Computed values

HSE03 predicts that VW2Ta3 (space group P4/mmm) has an atomic volume of 16 Å³ per atom. PET-OMat-S (machine-learned potential) predicts that AgCuSc (space group I4mm) has an atomic volume of 17 Å³ per atom. AM05 predicts that AlGaO2 (space group R-3m) (-1.2% uniaxial strain along [1-100]) has an atomic volume of 10 Å³ per atom. PET-OMAD-S (machine-learned potential) gives Zn3MgS3Se (space group Amm2) (-2% biaxial strain in the (001) plane) an atomic volume of 20 Å³ per atom.